Computed values

optB86b-vdW on r2SCAN geometries run on Mo3 Si1 in Pm3̄n, cubic, antimony-for-molybdenum substitution (SbMo), rich limits from the elemental reference phases or the onset of spontaneous vacancy formation, neglecting secondary compound phases (remark: not checked against measurements) finished: Sb impurity formation energy in the Mo-rich limit, referenced to bulk Sb = 3.51 eV, Sb impurity formation energy in the Si-rich limit, referenced to bulk Sb = 3.11 eV
r²SCAN run on Si3 Ti5 in P6₃/mcm, hexagonal, vanadium in an interstitial position (remark: not checked against measurements) finished: E_sol(V) vs. bulk V = 2.54 eV
PBEsol on r2SCAN geometries run on Ir1 Si1 in Pnma, orthorhombic, lithium-for-silicon substitution (LiSi), rich limits from the elemental reference phases or the onset of spontaneous vacancy formation, neglecting secondary compound phases (remark: not checked against measurements) finished: Li impurity formation energy in the Ir-rich limit, referenced to bulk Li = 0.53 eV, Li impurity formation energy in the Si-rich limit, referenced to bulk Li = 1.99 eV
RPBE on r2SCAN geometries run on AuAl2 in Fm-3m, Mo on Au's site, rich limits set by the pure elements or spontaneous vacancies, ignoring other compounds (remark: not checked against measurements) finished: Mo impurity formation energy in the Au-rich limit, referenced to bulk Mo = 2.74 eV, Mo impurity formation energy in the Al-rich limit, referenced to bulk Mo = 1.49 eV
r²SCAN run on ZrB2 in P6/mmm, O trapped at a vacancy of B, O next to 1 B, including the vacancy's formation, O taken from H2O with release of H2, removed B referred to the pure element (remark: not checked against measurements) finished: E_sol (no ZPE) = 3.89 eV, ZPE-corrected solution energy = 3.68 eV
DD-PBE0 on r2SCAN geometries run on additional lanthanum atom in the amorphous MgSiO₃ matrix, defect charge 0, energetically preferred site of each cell, arithmetic mean over cells (remark: not checked against measurements; a learned potential made the glass; charge or spin leaves the guest in some cells; an electronic state is unsure; the glass settled further in some cells) finished: solution energy referenced to the isolated La atom = -3.36 eV
RPBE on rescaled r2SCAN geometries run on Al3 Nb1 in I4/mmm, tetragonal, nitrogen trapped by the niobium vacancy, N neighboring 5 Al, incl. Nb vacancy formation, μ_N from NH₃ with H₂ as product, μ_Nb from pure Nb (remark: not checked against measurements) finished: E_sol (no ZPE) = 3.05 eV, E_sol incl. r2SCAN ZPE = 2.63 eV
PBEsol on r2SCAN geometries run on an extra Co atom in densified amorphous SiO2, charge +2, Fermi level at mid-gap, mean over cells' lowest sites (remark: not checked against measurements; the glass is a bond-switching model) finished: incorporation energy with respect to bulk Co = 4.45 eV, solution energy referenced to the isolated Co atom = -1.37 eV
r²SCAN run on Ni1 Si2 in Fm3̄m, cubic, nitrogen trapped by the silicon vacancy, N coordination: 3 Si + 1 Ni, incl. E_f(V_Si) vs. elemental Si, N source: NH₃, H₂ released (remark: not checked against measurements) finished: E_sol (no ZPE) = 2.56 eV, ZPE-corrected solution energy = 2.16 eV
PBEsol on r2SCAN geometries run on additional nickel atom in the amorphous ZnSnO₃ matrix, net charge +2, Fermi energy at midgap, cell average over ground-state sites (remark: not checked against measurements; a learned potential made the glass) finished: incorporation energy with respect to bulk Ni = -0.65 eV, solution energy referenced to the isolated Ni atom = -6.11 eV
PBE0-D3(BJ) on r2SCAN+rVV10 geometries run on As₂Se₃ in the amorphous state, one H2O molecule, lowest-energy site in one cell, centered 2.77 Å from the nearest atom of the pristine glass, shortest contact H–Se 2.38 Å (remark: not checked against measurements; a learned potential made the glass) finished: dissolution energy (referenced to the free gas, negative if favorable) = -0.56 eV
optB86b-vdW on r2SCAN geometries run on Al2 Cu1 in I4/mcm, tetragonal, calcium-for-copper substitution (CaCu), rich limits from the elemental reference phases or the onset of spontaneous vacancy formation, neglecting secondary compound phases (remark: not checked against measurements) finished: Ca impurity formation energy in the Cu-rich limit, referenced to bulk Ca = 2.62 eV, Ca impurity formation energy in the Al-rich limit, referenced to bulk Ca = 2.14 eV
r2SCAN+rVV10 on r2SCAN geometries run on a-SiOₓ with x = 1.5 and one extra W atom, net charge +1, Fermi energy at midgap, cell average over ground-state sites (remark: not checked against measurements; the glass is a bond-switching model) finished: incorporation energy with respect to bulk W = 5.27 eV, solution energy referenced to the isolated W atom = -3.08 eV
RPBE on r2SCAN geometries run on Al1 N1 Ti2 in P6₃/mmc, hexagonal, antimony-for-aluminum substitution (SbAl) (remark: not checked against measurements) finished: Sb impurity formation energy, referenced to bulk Sb and bulk Al = 0.16 eV
r²SCAN run on N6 Ta5 in P6₃/mcm, hexagonal, osmium-for-tantalum substitution (OsTa), energetically preferred site among the inequivalent ones (remark: not checked against measurements; the ideal crystal is unstable in this method) finished: Os impurity formation energy, referenced to bulk Os and bulk Ta = 3.57 eV
optB86b-vdW on r2SCAN geometries run on Si2 Ti1 in Cmcm, orthorhombic, vanadium in an interstitial position (remark: not checked against measurements) finished: E_sol(V) vs. bulk V = 2.61 eV
optB86b-vdW on r2SCAN geometries run on Pd2 Si1 in P6̄2m, hexagonal, sodium-for-palladium substitution (NaPd), lowest-energy inequivalent site, rich limits bounded by the elemental phases or spontaneous vacancy formation, competing compounds not considered (remark: not checked against measurements) finished: Na impurity formation energy in the Pd-rich limit, referenced to bulk Na = 0.94 eV, Na impurity formation energy in the Si-rich limit, referenced to bulk Na = -0.07 eV
PBEsol on r2SCAN geometries run on N1 Ta2 in P3̄1m, trigonal, rhodium-for-nitrogen substitution (RhN), lowest-energy inequivalent site, rich limits bounded by the elemental phases or spontaneous vacancy formation, competing compounds not considered (remark: not checked against measurements) finished: Rh impurity formation energy in the Ta-rich limit, referenced to bulk Rh = 3.97 eV, Rh impurity formation energy in the N-rich limit, referenced to bulk Rh = 7.14 eV
PBEsol on r2SCAN geometries run on extra silver atom in organosilicate glass (SiCOH) with one methyl group per three Si, net charge +1, Fermi energy at midgap, cell average over ground-state sites (remark: not checked against measurements; the glass is a bond-switching model) finished: incorporation energy with respect to bulk Ag = 2.27 eV, solution energy referenced to the isolated Ag atom = -0.82 eV
r2SCAN on r2SCAN+rVV10 geometries run on Al₂SiO₅ in the amorphous state, one Kr atom, lowest-energy site in one cell, centered 2.91 Å from the nearest atom of the pristine glass, shortest contact Kr–O 3.01 Å (remark: not checked against measurements; a learned potential made the glass) finished: dissolution energy (referenced to the free gas, negative if favorable) = 0.10 eV
DD-PBE0 on r2SCAN geometries run on an extra W atom in amorphous Si4O5N2, charge 0, mean over cells' lowest sites (remark: not checked against measurements; a learned potential made the glass) finished: solution energy referenced to the isolated W atom = -3.42 eV
DD-PBE0 on r2SCAN geometries run on an extra W atom in hydrogenated amorphous silicon carbonitride (SiCN:H) with 39% H, charge 0, mean over cells' lowest sites (remark: not checked against measurements; the glass is a bond-switching model; the glass settled further in some cells) finished: solution energy referenced to the isolated W atom = -3.88 eV
optB86b-vdW on r2SCAN geometries run on Ru1 Ti1 in Pm3̄m, cubic, niobium-for-ruthenium substitution (NbRu), rich limits from the elemental reference phases or the onset of spontaneous vacancy formation, neglecting secondary compound phases (remark: not checked against measurements) finished: Nb impurity formation energy in the Ru-rich limit, referenced to bulk Nb = 1.46 eV, Nb impurity formation energy in the Ti-rich limit, referenced to bulk Nb = -0.07 eV
DD-PBE0 on r2SCAN geometries run on additional tungsten atom in the amorphous Ta₃N₅ matrix, net charge +6, Fermi energy at midgap, cell average over ground-state sites (remark: not checked against measurements; a learned potential made the glass; the glass settled further in some cells) finished: solution energy referenced to the isolated W atom = -12.50 eV
optB86b-vdW on r2SCAN geometries run on N1 W1 in Pm3̄m, cubic, platinum-for-nitrogen substitution (PtN), rich limits from the elemental reference phases or the onset of spontaneous vacancy formation, neglecting secondary compound phases (remark: not checked against measurements) finished: Pt impurity formation energy in the W-rich limit, referenced to bulk Pt = 3.18 eV, Pt impurity formation energy in the N-rich limit, referenced to bulk Pt = 4.27 eV
r²SCAN run on Pt in Fm-3m, interstitial Br, most stable site, Br next to 4 Pt, Br taken from HBr with release of H2 (remark: not checked against measurements; run without spin, though r2SCAN would give the crystal moments; the small cell strains the interstitial, raising its energy) finished: E_sol (no ZPE) = 7.28 eV, ZPE-corrected solution energy = 7.30 eV
r2SCAN+rVV10 on rescaled r2SCAN geometries run on N1 Ti1 in Fm3̄m, cubic, carbon trapped by the titanium vacancy, C (1 N neighbours), off-lattice host N, energy incl. vacancy formation, C delivered from CH₄ with H₂ released, μ_Ti = pure Ti (remark: not checked against measurements) finished: E_sol (no ZPE) = 8.89 eV, E_sol incl. r2SCAN ZPE = 8.37 eV
optB86b-vdW on r2SCAN geometries run on C1 Mo2 in Pbcn, orthorhombic, vanadium in an interstitial position (remark: not checked against measurements) finished: E_sol(V) vs. bulk V = 3.84 eV
r2SCAN+rVV10 on r2SCAN geometries run on an extra In atom in amorphous La2O3, charge +3, Fermi level at mid-gap, mean over cells' lowest sites (remark: not checked against measurements; a learned potential made the glass; the glass settled further in some cells) finished: incorporation energy with respect to bulk In = -0.30 eV, solution energy referenced to the isolated In atom = -2.94 eV
r2SCAN on r2SCAN+rVV10 geometries run on Hf₂Si₂O₅N₂ in the amorphous state, one Ar atom, lowest-energy site in one cell, centered 3.1 Å from the nearest atom of the pristine glass, shortest contact Ar–O 3.12 Å (remark: not checked against measurements; a learned potential made the glass) finished: dissolution energy (referenced to the free gas, negative if favorable) = -0.07 eV
rev-vdW-DF2 on r2SCAN+rVV10 geometries run on Y₂Si₂O₇ in the amorphous state, one Ar atom, lowest-energy site in one cell, centered 2.52 Å from the nearest atom of the pristine glass, shortest contact Ar–O 2.70 Å (remark: not checked against measurements; a learned potential made the glass) finished: dissolution energy (referenced to the free gas, negative if favorable) = 0.57 eV
r²SCAN run on ScAl in Pm-3m, Cr on Al's site (remark: not checked against measurements) finished: Cr impurity formation energy, referenced to bulk Cr and bulk Al = 0.91 eV